{"compound": "PtNiF6(01-12)", "space_group": "R-3, No. 148", "method": "r²SCAN+rVV10", "remark": "may be polar", "surface energy σ [J m⁻²]": 1.26}
{"compound": "ZnTl2SiTe4(321)", "space_group": "I-42m, No. 121", "method": "r²SCAN+rVV10", "surface energy σ [J m⁻²]": 0.38}
{"compound": "Al2MgGeN4(110)", "space_group": "Pmn21, No. 31", "method": "r²SCAN+rVV10", "surface energy σ [J m⁻²]": 2.26}
{"compound": "TaZr5Si4(201)", "space_group": "P4/m, No. 83", "method": "DFT (r2SCAN)", "surface energy σ [J m⁻²]": 2.07}
{"compound": "Ni2Gd2O5(102)", "space_group": "P4/mmm, No. 123", "system": "another cut", "method": "r²SCAN+U", "remark": "perhaps lowered by a distortion", "surface energy σ [J m⁻²]": 0.74}
{"compound": "Ni4B3", "space_group": "Pnma", "system": "(311) surface, no spin", "method": "DFT (PBEsol)", "surface energy σ [J m⁻²]": 2.58}
{"compound": "TaCs10AsS8Cl4(110)", "space_group": "Imm2, No. 44", "method": "DFT (r2SCAN)", "surface energy σ [J m⁻²]": 0.19}
{"compound": "Zr5Sb3P(21-30)", "space_group": "P63/mcm, No. 193", "method": "DFT (r2SCAN)", "surface energy σ [J m⁻²]": 1.32}
{"compound": "Zn2CdMgO4(114)", "space_group": "I-42m, No. 121", "method": "DFT (r2SCAN)", "surface energy σ [J m⁻²]": 1.40}
{"compound": "Ca3WO6", "space_group": "P21/c", "system": "(011) surface", "method": "DFT (r2SCAN)", "surface energy σ [J m⁻²]": 1.23}
{"compound": "NbTaO4(010)", "space_group": "Cmmm, No. 65", "method": "DFT (r2SCAN)", "surface energy σ [J m⁻²]": 0.97}
{"compound": "Nb48Si15Sb(100)", "space_group": "P1, No. 1", "method": "DFT (r2SCAN)", "surface energy σ [J m⁻²]": 2.40}
{"compound": "ZnPrGe(0001)", "space_group": "P63/mmc, No. 194", "method": "DFT (r2SCAN)", "surface energy σ [J m⁻²]": 1.39}
{"compound": "In2MgGeN4(110)", "space_group": "Pmn21, No. 31", "method": "r²SCAN+rVV10", "surface energy σ [J m⁻²]": 1.73}
{"compound": "TiScGe4(113)", "space_group": "Amm2, No. 38", "method": "r²SCAN+rVV10", "surface energy σ [J m⁻²]": 1.36}
{"compound": "Ni2Sc3(02-21)", "space_group": "R-3, No. 148", "system": "no spin", "method": "DFT (r2SCAN)", "surface energy σ [J m⁻²]": 1.44}
{"compound": "Sn8ZrMg16Ge7P32(100)", "space_group": "I-4, No. 82", "method": "DFT (r2SCAN)", "surface energy σ [J m⁻²]": 1.19}
{"compound": "antiperovskite BiCa3N(100)", "method": "DFT (r2SCAN)", "remark": "may be polar", "surface energy σ [J m⁻²]": 0.99}
{"compound": "PbGeB2O6(10-17)", "space_group": "R-3, No. 148", "method": "DFT (r2SCAN)", "surface energy σ [J m⁻²]": 0.59}
{"compound": "Ga3Cu11(071)", "space_group": "Amm2, No. 38", "method": "DFT (r2SCAN)", "surface energy σ [J m⁻²]": 1.32}
{"compound": "OsHf4Sr23O32(001)", "space_group": "Cmmm, No. 65", "method": "DFT (r2SCAN)", "surface energy σ [J m⁻²]": 0.65}
{"compound": "AlB2-type chromium diboride(11-22)", "space_group": "P6/mmm, No. 191", "method": "DFT (r2SCAN)", "surface energy σ [J m⁻²]": 2.28}
{"compound": "GdHfRh2", "space_group": "P4/mmm", "system": "(212) surface", "method": "DFT (r2SCAN)", "surface energy σ [J m⁻²]": 1.51}
{"compound": "BaMg6O17P4(11-20)", "space_group": "R-3m, No. 166", "method": "DFT (r2SCAN)", "surface energy σ [J m⁻²]": 0.65}